DFT results

optB88-vdW//rev-vdW-DF2 predicts that the loss of one H atom from adsorbed CH3NHC to the W(110) surface, leaving CH3NC* and H* (remark: not checked against measurements) has a reaction energy relative to isolated adsorbed species, without coadsorbate interactions of -0.56 eV.

r²SCAN predicts that interstitial Ti in β-Si3N4 (P63/m) (in its lowest form at each charge) (remark: not checked against measurements) has an E(2+/+) - E_VBM of 2.04 eV, a linear pressure coefficient of ε(+2/+1) − E_VBM of 1 meV/GPa and a pressure coefficient of E_C − ε(+2/+1) of 14 meV/GPa.

GGA-PBEsol gives Cu 6-atom cluster on the bare (001) face of tetragonal W2N (β-Mo2N-type) (most stable three-dimensional or standing geometry) (remark: the surface is metastable, as it has a lower form) a minimum Cu-Cu interatomic distance in the cluster of 2.32 Å, a d_min to surface N of 2.02 Å, a Bader net charge on the supported cluster (positive = electron-deficient) of -0.41 e, a total Hirshfeld spin moment of the cluster of 0.0 μB and a cluster–support adhesion energy, E_adh (gas-phase cluster fixed in the adsorbed geometry as reference, positive for binding) of 8.90 eV.

a collision-limit estimate on PBE0-D3(BJ) gives the gas-phase reaction Mn(allyl)2 → Mn(allyl) + allyl (remark: not checked against measurements; a ground state's spin is unsure) a log10 k_∞ (s⁻¹), upper bound, 200 °C of -2.6, a log10 k_∞ (s⁻¹), upper bound, 300 °C of 1.4 and a log10 k_∞ (s⁻¹), upper bound, 400 °C of 4.1.

ωB97M-V/SMD//B3LYP-D4 gives H3PO4-promoted Si–N hydrolysis of the silicon nitride model cluster Si(NH2)(OH)2-N(SiH3)2 in water (associative pathway, 3 additional explicit waters, etchant concentration 1 mol/L) (remark: this method missed its lab check; ωB97M-V's Si-N barriers are far below those from measured etch rates) an effective activation Gibbs energy at 25 °C (maximum rise above the lowest preceding minimum, reactants included) of 27.0 kJ mol⁻¹, a log10 of the reaction rate per bond in 1/s from the Eyring equation at 25 °C with 1 M etchant of 8.1 and a log_10 of the second-order transition-state theory rate constant per bond in M⁻¹ s⁻¹ (25 °C, dilute limit) of 9.3.

rev-vdW-DF2 predicts that NH on Al/Ni-terminated NiAl(110) in the presence of preadsorbed oxygen (10.7 × 10¹⁴ atoms/cm²) (slab area 0.94 × 10⁻¹⁴ cm² per cell) (remark: the surface itself rearranges; the layer rearranges into a higher form than its reference, and a lower one may exist) has a net atoms-in-molecules (AIM) charge of the adsorbate of -1.38 e, an adsorption-induced work function shift Δφ of -0.44 eV and a highest unscaled harmonic adsorbate frequency ω_max of 3367 1/cm.

CCSD(T)//PBE0-D3(BJ) gives the gas-phase reaction TeHMe → TeMe + H (remark: spin-orbit coupling is treated only roughly) a BDE_298 of 268.5 kJ mol⁻¹.

CCSD(T)//ωB97X-D3(BJ) predicts that gaseous GeI4 (name: germanium tetraiodide) (remark: not checked against measurements; probably a little low, as the bonds to iodine come out too short) has a vertical electron affinity (VEA) of 1.69 eV and a vertical detachment energy (VDE) of the anion of 2.82 eV.